G0W0@ωB97X-D3(BJ)//ωB97X-D3(BJ) predicts that gaseous Au(OH) (name: hydroxogold) (remark: not checked against measurements) has a vertical ionization energy from occupied level 1 (counted from the HOMO, degenerate levels as one) of 9.8 eV, a vertical ionization energy from occupied level 2 (counted from the HOMO, degenerate levels as one) of 10.1 eV, a vertical ionization energy from occupied level 3 (counted from the HOMO, degenerate levels as one) of 11.4 eV, a vertical ionization energy from occupied level 4 (counted from the HOMO, degenerate levels as one) of 11.6 eV, a vertical ionization energy from occupied level 5 (counted from the HOMO, degenerate levels as one) of 12.8 eV and a vertical ionization energy from occupied level 6 (counted from the HOMO, degenerate levels as one) of 13.1 eV. PBEsol at r2SCAN's lattice predicts that the complex formed by Si incorporated on the Zr sublattice and a missing O atom (Si_Zr–v_O) in m-zirconium dioxide (charge -1, at a 3-fold site of O, C1 symmetry) has an average distance between the defect Si atom and 2 neighboring O atoms of 1.722 Å. r2SCAN on HSE06 geometries gives Sc incorporated on the Hf sublattice (Sc_Hf) in monoclinic hafnia (charge +1, spin 1, about C1 symmetry, nucleus: O with 2 Hf at 2.16 to 2.27 Å and 1 Sc at 2.19 Å, 2.72 Å from the atom with the most spin) (remark: a lower, rearranged state exists; in a test radical the isotropic part was over 25% off the all-electron value) an isotropic ¹⁷O HFCC of -44.5 MHz and a ¹⁷O anisotropic hfi parameter (A∥ − a)/2 of -47.7 MHz. rev-vdW-DF2 gives H in place of one Mo atom 4.4 Å below the Mo(110) surface (H sits at the side of the vacancy, whose formation is included) a h_H above the clean-surface top atomic plane of -4.48 Å, an off-site relaxation distance of hydrogen of 1.28 Å, a r(H–nearest Mo) of 1.91 Å, a q_Bader(H) of -0.36 e and a maximum relaxation distance of any host atom of 0.09 Å. HSE06 gives Ga_As near the HfO₂/GaAs(110) interface (1.1 Å into the GaAs from interface 1, the upper (110) face of GaAs against HfO2, at a site bonded to 3 Ga + 1 Hf) (remark: one site in one model; this method missed its lab check) an isotropic hyperfine coupling constant A_iso of the 69Ga nucleus with the most spin density, charge state +1 of -104.1 MHz. r2SCAN+rVV10 predicts that the reaction Si-O + H2 → Si-H + H-O of one molecule with one Si-O bond in normal-density amorphous SiO₂ generated by bond switching (mean over 3 typical bonds) (remark: this method missed its lab check on reaction energies; the glass is a bond-switching model) has a ΔrE relative to the infinitely separated molecule and glass, negative if exoergic of 1.59 eV. r²SCAN gives an In atom (bonded to 6 O; 3.69 Å from the defect) at an O vacancy holding one H (charge +1; as H on metal; the missing O was bonded to 3 In; nearest metals In at 2.1 Å, In at 2.2 Å, In at 2.3 Å, In at 3.1 Å and In at 3.2 Å) in amorphous In2O3 (remark: such values missed their lab check, which had only other elements; a learned potential made the glass) a ¹¹⁵In NQCC (C_Q) of -153 MHz and a quadrupolar asymmetry parameter ηQ of 0.60. transition-state theory on RPBE gives a single In adatom at a close-packed step of fcc Co(100) (remark: the same calculation in r2SCAN+rVV10 missed its lab check on barriers) a per-path rate constant for adatom hopping on the terrace at 25 °C of 8.4e+08 s⁻¹, a per-path rate constant for adatom hopping on the terrace at 100 °C of 4e+09 s⁻¹, a per-path rate constant for adatom hopping on the terrace at 250 °C of 2.3e+10 s⁻¹ and a per-path rate constant for adatom hopping on the terrace at 400 °C of 6.2e+10 s⁻¹.